DFT results

According to HSE, Ga₄HgAs₄Se (R3m) has a calculated band gap of 0.90 eV.
At the DD-RSH-CAM level, Ba2Se3 (P-1) shows a calculated band gap of 2.35 eV.
According to HSE12s, MoHfS₃Te (P3m1) (at 1 GPa) has a calculated band gap of 0.00 eV.
At the HISS level, Mo4SiGe (I422) shows a calculated band gap of 0.00 eV.